First-principles data

DFT (r2SCAN) run on Pd2Pt3Sn2 (space group C2/m) finished: average Pd Bader charge = -0.20 e, average Pt Bader charge = -0.56 e, average Sn Bader charge = 1.04 e
r2SCAN+rVV10 run on Sr3Te2Se (space group Immm) finished: average Sr Bader charge = 1.49 e, average Te Bader charge = -1.47 e, average Se Bader charge = -1.52 e
DFT (r2SCAN) run on Ni9Ge2Si (space group P4/mmm, No. 123) finished: average Ni Bader charge = -0.10 e, average Ge Bader charge = 0.23 e, average Si Bader charge = 0.46 e
r2SCAN+rVV10 run on Sr5Ag2Bi5 (space group C2/m, No. 12) finished: average Sr Bader charge = 1.39 e, average Ag Bader charge = -0.45 e, average Bi Bader charge = -1.20 e
r2SCAN+rVV10 run on Sr4InBi8 (space group Pmm2, No. 25) finished: average Sr Bader charge = 1.37 e, average In Bader charge = -0.14 e, average Bi Bader charge = -0.67 e
r2SCAN+rVV10 run on Sr2Al2Br (space group R-3m, No. 166) finished: average Sr Bader charge = 1.37 e, average Al Bader charge = -0.90 e, average Br Bader charge = -0.94 e
DFT (r2SCAN) run on Mn3Co (space group P-1, No. 2) finished: average Mn Bader charge = 0.17 e, average Co Bader charge = -0.51 e
DFT (r2SCAN) run on AuZn6Ga12 (space group R-3, No. 148) finished: average Au Bader charge = -0.82 e, average Zn Bader charge = 0.05 e, average Ga Bader charge = 0.04 e